{"compound": "monoclinic Y4RuRh", "space_group": "C2/c, #15", "method": "r2SCAN", "ε2^inter(0.5 eV)": 69, "ε2^inter(0.75 eV)": 39, "ε2^inter(1 eV)": 32, "ε2^inter(1.25 eV)": 26, "ε2^inter(1.5 eV)": 21, "ε2^inter(2 eV)": 17}
{"compound": "tetragonal LaPtAs", "space_group": "I41md, #109", "method": "r2SCAN", "ε2^inter(3 eV)": 13, "ε2^inter(5 eV)": 9.0}
{"compound": "tetragonal TiNbC2", "space_group": "P4/mmm, #123", "method": "r2SCAN", "ε2^inter(3 eV)": 17, "ε2^inter(5 eV)": 11}
{"compound": "Ti2Sn3", "space_group": "Cmce", "method": "r2SCAN", "ε2^inter(0.5 eV)": 54, "ε2^inter(0.75 eV)": 49, "ε2^inter(1 eV)": 43, "ε2^inter(1.25 eV)": 37, "ε2^inter(1.5 eV)": 32, "ε2^inter(2 eV)": 23}
{"compound": "rhombohedral BaRhIrZn", "space_group": "R3m, #160", "method": "r2SCAN", "ε2^inter(3 eV)": 11, "ε2^inter(5 eV)": 4.9}
{"compound": "orthorhombic Ru3Al2B2", "space_group": "Cmmm, #65", "method": "r2SCAN", "ε2^inter(0.5 eV)": 39, "ε2^inter(0.75 eV)": 27, "ε2^inter(1 eV)": 24, "ε2^inter(1.25 eV)": 21, "ε2^inter(1.5 eV)": 16, "ε2^inter(2 eV)": 16}
{"compound": "tetragonal ZrPt5P", "space_group": "P4/mmm, #123", "method": "r2SCAN", "ε2^inter(3 eV)": 20, "ε2^inter(5 eV)": 13}
{"compound": "BaMgInGa2", "space_group": "I-4m2", "method": "r2SCAN", "ε2^inter(0.5 eV)": 24, "ε2^inter(0.75 eV)": 27, "ε2^inter(1 eV)": 27, "ε2^inter(1.25 eV)": 23, "ε2^inter(1.5 eV)": 22, "ε2^inter(2 eV)": 20}
{"compound": "orthorhombic LaPdSn4", "space_group": "Cmcm, #63", "method": "r2SCAN", "ε2^inter(3 eV)": 13, "ε2^inter(5 eV)": 5.9}
{"compound": "Sr3Ag4In2", "space_group": "C2/m", "method": "r2SCAN", "ε2^inter(0.5 eV)": 79, "ε2^inter(0.75 eV)": 50, "ε2^inter(1 eV)": 34, "ε2^inter(1.25 eV)": 24, "ε2^inter(1.5 eV)": 20, "ε2^inter(2 eV)": 15}
{"compound": "tetragonal CaAu8", "space_group": "I4/mmm, #139", "method": "r2SCAN", "ε2^inter(0.5 eV)": 152, "ε2^inter(0.75 eV)": 70, "ε2^inter(1 eV)": 31, "ε2^inter(1.25 eV)": 15, "ε2^inter(1.5 eV)": 9.5, "ε2^inter(2 eV)": 7.2}
{"compound": "tetragonal In2Ga", "space_group": "I4/mcm, #140", "method": "r2SCAN", "ε2^inter(3 eV)": 6.0, "ε2^inter(5 eV)": 1.1}
{"compound": "Sc2Ni12P7", "space_group": "P-6", "method": "r2SCAN", "ε2^inter(0.5 eV)": 88, "ε2^inter(0.75 eV)": 48, "ε2^inter(1 eV)": 39, "ε2^inter(1.25 eV)": 28, "ε2^inter(1.5 eV)": 21, "ε2^inter(2 eV)": 16}
{"compound": "rhombohedral SrAgIn2", "space_group": "R-3m, #166", "method": "r2SCAN", "ε2^inter(3 eV)": 15, "ε2^inter(5 eV)": 4.5}
{"compound": "cubic ScCo2Al", "space_group": "Fm-3m, #225", "method": "r2SCAN", "ε2^inter(0.5 eV)": 43, "ε2^inter(0.75 eV)": 24, "ε2^inter(1 eV)": 18, "ε2^inter(1.25 eV)": 21, "ε2^inter(1.5 eV)": 21, "ε2^inter(2 eV)": 20}
{"compound": "Sr2CaPt7Si2", "space_group": "R-3m", "method": "r2SCAN", "ε2^inter(3 eV)": 9.4, "ε2^inter(5 eV)": 5.3}
{"compound": "orthorhombic La6IrAg5", "space_group": "Cmmm, #65", "method": "r2SCAN", "ε2^inter(0.5 eV)": 73, "ε2^inter(0.75 eV)": 40, "ε2^inter(1 eV)": 22, "ε2^inter(1.25 eV)": 17, "ε2^inter(1.5 eV)": 13, "ε2^inter(2 eV)": 15}
{"compound": "SrNi2Si3", "space_group": "Cmcm", "method": "r2SCAN", "ε2^inter(3 eV)": 13, "ε2^inter(5 eV)": 11}
{"compound": "hexagonal Sr3Ca2Al5Sn", "space_group": "P-6m2, #187", "method": "r2SCAN", "ε2^inter(0.5 eV)": 22, "ε2^inter(0.75 eV)": 21, "ε2^inter(1 eV)": 26, "ε2^inter(1.25 eV)": 27, "ε2^inter(1.5 eV)": 25, "ε2^inter(2 eV)": 24}
{"compound": "PrMg12", "space_group": "I4/mmm", "method": "r2SCAN", "ε2^inter(3 eV)": 6.2, "ε2^inter(5 eV)": 1.1}
{"compound": "monoclinic La4GePS2", "space_group": "P2/m, #10", "method": "r2SCAN+rVV10", "ε2^inter(3 eV)": 7.3, "ε2^inter(5 eV)": 6.8}
{"compound": "orthorhombic ScZr2P", "space_group": "Cmcm, #63", "method": "r2SCAN", "ε2^inter(0.5 eV)": 30, "ε2^inter(0.75 eV)": 23, "ε2^inter(1 eV)": 29, "ε2^inter(1.25 eV)": 29, "ε2^inter(1.5 eV)": 27, "ε2^inter(2 eV)": 22}
{"compound": "trigonal BaCaAu2Zn2", "space_group": "P-3m1, #164", "method": "r2SCAN", "ε2^inter(3 eV)": 5.1, "ε2^inter(5 eV)": 5.7}
{"compound": "orthorhombic Rh2IrGa4", "space_group": "Cmmm, #65", "method": "r2SCAN", "ε2^inter(0.5 eV)": 33, "ε2^inter(0.75 eV)": 29, "ε2^inter(1 eV)": 23, "ε2^inter(1.25 eV)": 20, "ε2^inter(1.5 eV)": 16, "ε2^inter(2 eV)": 17}